Computed values

r2SCAN+rVV10 run on MgO, slab cut parallel to the (001) plane, about 8 Å thick, with Ni for the outermost Mg finished: ionisation energy = 4.37 eV
DFT (LDA) run on Re2B (space group I4/mcm, tetragonal), (101)-oriented surface, 5.2 Å film finished: density of states within about 0.2 eV of the Fermi energy = 0.670 states/eV per atom
PBE+D3(BJ) run on BiInSe2Te (space group R3m, rhombohedral) finished: lattice parameter a = 4.163 Å, lattice constant c = 28.34 Å, volumetric mass density = 7.135 g/cc, average nearest-neighbor distance ⟨dNN⟩ = 2.878 Å, mean layer spacing = 9.447 Å
DFT-PBE run on Ge3SeS5 (space group C2) finished: volumetric mass density = 2.750 g/cc, average nearest-neighbor distance ⟨dNN⟩ = 2.265 Å, lattice parameter a = 11.40 Å, unit cell dimension b = 8.454 Å, lattice constant c = 12.78 Å, lattice angle β of the conventional cell = 116.4 deg